Formula & System & Functional & Remark & Computed thin-slab E$_g$ including surface states after reaction and desorption of any gaseous byproduct [eV] & Vacuum-aligned highest occupied eigenvalue of the slab in the final state without any gas-phase product [eV] & Slab LUMO energy relative to vacuum after the reaction step (any gaseous product removed) [eV] \\
\hline
amorphous Si3N4 with 4.3 NH2 and 4.3 NH per nm² & reaction N-H* + InMe3 → N-InMe2* + CH4 (first ligand exchange), in-plane supercell area of 1.16 nm² & HSE06-D3(BJ)//r²SCAN+rVV10 & its edge-sharing tetrahedra may be unusually reactive; one patch of a glass that a learned potential made & 4.22 & -5.35 & -1.12 \\